clean (111) surface of copper, C atom (bonded to 3 H and In; one of 3 alike) of intact adsorbed InMe3, at a coverage of 1.14/nm²
functional: PBEsol ΔSCF on r²SCAN+rVV10 geometries
remark: its lab check passed, but had no case like this; at best metastable, as a reacted form is lower
binding energy E_b of the carbon 1s level with respect to the Fermi energy after calibration to one experimental line: 282.68 eV

hydroxylated wurtzite ZnO(0001), with 5.6 bridging OH per nm², reaction O-H* + AlCl3 → O-AlCl2* + HCl (first ligand exchange), 1.08 nm² cell
functional: rev-vdW-DF2//r²SCAN+rVV10
remark: not checked against measurements; a more strongly bound state lies off this path; the polar slab has an unscreened field
adsorption energy before reaction (negative if bound): -3.29 eV

hydroxylated α-cristobalite SiO2(101) (4.9 OH/nm², single silanols), etch step (*O)SiF3 + HBr(g) → *OH + SiBrF3(g) (HBr breaking the last Si-O back bond; once the site has reacted with 2 HF), 1.63 nm² surface cell
functional: transition-state theory on HSE06-D3(BJ)//r²SCAN+rVV10 with a CCSD(T) cluster correction
remark: r2SCAN+rVV10 missed its lab check on barriers; a higher saddle may lie on the way; the saddle covers only a later part of the step
decadic logarithm of the barrier-crossing frequency per vacant site in s⁻¹ from the gas at 1 Torr and 25 °C: -19.2
decadic logarithm of the barrier-crossing frequency per vacant site in s⁻¹ from the gas at 1 Torr and 250 °C: -10.2
decadic logarithm of the barrier-crossing frequency per vacant site in s⁻¹ from the gas at 1 Torr and 600 °C: -5.3
lg(k/s⁻¹) for surmounting the energy barrier from the path's initial geometry at 25 °C: -10.5

gaseous Sb(OMe)3
functional: PBE0-D3(BJ)
magnitude of the dipole moment: 1.25 D
HOMO energy, E_HOMO: -7.69 eV
calculated H-L gap: 6.93 eV
ZPE: 328.3 kJ mol⁻¹
S° at T = 298 K: 444 J/(mol K)
harmonic ν̃ of the most intense IR band: 1098 cm⁻¹

non-polar orthorhombic (Pbcn) Hf0.5Zr0.5O2 with Sc on 12.5% of the cation sites and Nb on 12.5% of the cation sites, stress-free, one quasi-random Hf12Zr12Sc4Nb4O64 cell
functional: r²SCAN+rVV10
V/N_cation: 36.26 Å³

step ZnF(ad) + H(ad) → HF(ad) + Zn(ad) on the Rh (111) facet
functional: rev-vdW-DF2
remark: the saddle is only one stage's, and another may be higher; DFT didn't follow the whole path
r(Zn···F) of the scissile bond in the transition structure: 1.95 Å
F···H distance in the TS geometry (bond making): 1.33 Å
ν‡ (magnitude of the imaginary frequency, fixed slab): 790 cm⁻¹
net charge on the adsorbate at the saddle point (Bader partitioning): 0.27 e
zero-point energy contribution to the forward activation barrier: -0.07 eV

rutile GeO2 [P42/mnm], N_{O} center, ground-state configuration in each charge state
functional: HSE06 hybrid DFT
remark: the supercell may bias an open shell's anisotropy; not checked against measurements
rate of change of formation energy with (001) in-plane biaxial tensile strain at charge 0: -35 meV/%
strain coefficient of the formation energy for uniaxial stress along [100], tension positive, charge state q = 0: -10 meV/%

amorphous Ta2O5 surface bearing 4.7 OH groups per nm², reaction Mo(CO)6 → Mo(CO)5* + CO, surface cell area 1.27 nm², p = 10 Pa
functional: transition-state theory on rev-vdW-DF2//r²SCAN+rVV10
remark: this method missed its lab check on sticking probabilities; one patch of a glass that a learned potential made; the slab has a lower form
E_a(from adsorbed state, 250 °C) in the Arrhenius rate law: 1.25 eV
log10 of the first-order rate constant for reaction of the adsorbed species, in s⁻¹, at 250 °C: 1.0
log10(k_rev/s⁻¹) at 250 °C: 7.3
log10 of the fraction of impinging molecules that react at 250 °C: -11.5

slab model of the monoclinic Hf0.5Zr0.5O2 (-101) surface (P21/c, free-standing, 8 cation layers), alternating Hf and Zr planes, 3 O per surface per 35 Å² cell replaced by 2 F each
functional: r²SCAN+rVV10
remark: not checked against measurements
surface energy γ (mean of both faces, relative to the crystal and free HF and H2O at 0 K): -0.90 J m-2
E_rel w.r.t. bulk monoclinic P21/c, HF(g) and H2O(g) at 0 K: -245.6 meV per cation
reaction energy ΔE_r of the pristine film with HF, releasing H2O, per O replaced by 2 F (negative if favourable): -1.913 eV
abs. face-to-face vacuum-level offset: 0.00 eV
change in ionization potential relative to the bare film (from the bulk VBM, averaged over both surfaces): 1.72 eV

wurtzite GaN [P63mc], interstitial H, charge -1, no free-carrier scattering, 1e20 defects/cm³, 300 K, relaxation-time approximation
functional: HSE06 (partly with r²SCAN force constants) + T-matrix and Boltzmann transport
remark: the same calculation in r2SCAN missed its lab check on dopants that give free carriers; the defect's scattering is probably a little low
50% accumulation frequency of the lattice thermal conductivity: 2.5 THz
phonon mean free path ℓ at which the normalised accumulated κ is 50%: 620 nm

Ru(0001)-(2×2) with 0.25 ML of O in hcp sites, Hf atom (bonded to 10 C and 2 Cl, and to O of the surface) of intact adsorbed HfCp2Cl2, at a coverage of 0.99/nm²
functional: r²SCAN ΔSCF on r²SCAN+rVV10 geometries
remark: its lab check passed, but had no case like this; its calibration, in a metal, may not carry over; less sure for a transition metal in a compound
binding energy E_b of the hafnium 4f7/2 level with respect to the Fermi energy after calibration to one experimental line: 16.52 eV

2D GeS (monolayer, SnS prototype), -4% equibiaxial strain, relaxation seeded with a polar structure
functional: HSE06 on r²SCAN+rVV10 geometries
remark: not checked against measurements
calculated VBM–CBM gap: 1.92 eV

the reaction Al(CH2CHCH2)(N(CH3)2)* → Al(N(CH3)2)* + CH2CHCH2* on Al/Ir-terminated IrAl(110)
functional: harmonic transition-state theory on r²SCAN+rVV10//rev-vdW-DF2
remark: the same calculation in rev-vdW-DF2 missed its lab check on barriers
base-10 logarithm of the forward reaction rate constant in s⁻¹ at 200 °C: 10.0
base-10 logarithm of the forward reaction rate constant in s⁻¹ at 300 °C: 10.7
base-10 logarithm of the forward reaction rate constant in s⁻¹ at 400 °C: 11.3
log10 of the backward rate constant in site⁻¹ s⁻¹ at 300 °C and unit coverages: 5.1

N on O's site in amorphous In-Ga-Zn oxide (In:Ga:Zn = 3:2:1), mean over 4 sites with 2 In + 1 Ga + 1 Zn around the defect's anion, Fermi level at the conduction band minimum, against ½N2 and ½O2
functional: HSE06 hybrid DFT
remark: a learned potential made the glass; not checked against measurements, and a related check on crystals missed
E_form, charge state -1: 3.65 eV

oxygen vacancy, low-density amorphous InGaZnO4, 5.24 g/cc, 168-atom supercell, sample 5, E_F at the CBM, referenced to ½O2
functional: DD-PBE0
remark: a learned potential made the glass; not checked against measurements
ΔE_f of the most stable configuration among the sites, q = 0: 2.55 eV

diamond cubic Si [Fd-3m], vacancy of Si next to interstitial O, charge +1, spin 1/2, about C2v symmetry
functional: HSE06 hybrid DFT
sum of O atomic spin populations: 0.07 electrons
sum of Si atomic spin populations: 0.94 electrons

CH2CF2 adsorbed on Ir(111)
functional: RPBE//rev-vdW-DF2
remark: the same calculation in rev-vdW-DF2 missed its lab check on binding energies
Gibbs adsorption energy within the harmonic approximation at 200 °C and 10 Pa: 0.74 eV
Gibbs adsorption energy within the harmonic approximation at 300 °C and 10 Pa: 1.01 eV
Gibbs adsorption energy within the harmonic approximation at 400 °C and 10 Pa: 1.27 eV

gaseous GeFCl, name: chlorofluorogermylene
functional: ωB97M-V//ωB97X-D3(BJ)
remark: not checked against measurements
IE_ad: 10.72 eV
vertical first electron affinity: 0.84 eV
adiabatic electron affinity: 1.09 eV
vertical electron detachment energy of the anion: 1.28 eV

bare molybdenum(110), reaction AlMe2(OiPr) → AlMe2* + OiPr* (AlMe2(OiPr) = isopropoxodimethylaluminium), 1.12 nm² supercell
functional: RPBE//r²SCAN+rVV10
remark: r2SCAN+rVV10 missed its lab check on barriers; a lower path may exist; other bonds change too
activation barrier from the adsorbed state: 0.57 eV
transition-state level, with the zero of energy at the separated reactants: -0.24 eV
maximum barrier from a local minimum on the reaction path: 0.50 eV

gas-phase reaction Zr(NMe2)4 + HF → ZrF(NMe2)3 + HNMe2
functional: r²SCAN-D4//PBE0-D3(BJ)
remark: not checked against measurements
reaction enthalpy at 298 K: -124.7 kJ mol⁻¹

CO2 on clean monoclinic HfO2(-111), 0.76 intact molecules per nm²
functional: ωB97M-V//r²SCAN+rVV10
adsorption energy, negative when adsorption is favourable: -1.52 eV

(010) facet of YF3, reaction Y(NMe2)* + F* + HNMe2(g) → Y(NMe2)2* + HF(g) at a top Y atom (originally bonded to 8 F), 1.66 nm² surface cell
functional: RPBE//r²SCAN+rVV10
remark: not checked against measurements; a state may be metastable
energy change on ligand uptake: 2.26 eV

amorphous In-Ga-Zn oxide (In:Ga:Zn = 4:2:3), O vacancy (charge +1; the missing O was bonded to 1 In, 1 Ga and 1 Zn; nearest metals Ga at 1.9 Å, Zn at 2.3 Å, In at 2.6 Å, Zn at 3.0 Å and In at 3.5 Å)
functional: HSE06 on r²SCAN geometries
remark: not checked against measurements; a learned potential made the glass; it may ionize in a larger cell; this form is never the stable one in HSE06
standard deviation of the full EPR spectrum due to In, Ga and H hyperfine splittings: 117.6 mT
rms EPR linewidth ΔB_rms (whole pattern, In, Ga and H hyperfine structure, top-contributing nucleus left out): 17.5 mT
PR_spin (fraction of cell, ≈170 atoms): 0.023

hydroxylated monoclinic ZrO2(-111) with 4.5 bridging OH nm⁻², tricarbonyl(1,3-cyclohexadiene)ruthenium adsorbed, surface cell area 1.33 nm², p = 10 Pa
functional: transition-state theory on optB88-vdW//r²SCAN+rVV10
remark: not checked against measurements
log10 of the equilibrium site occupancy (fraction of sites) by the intact molecule at 250 °C, neglecting reactions: -6.6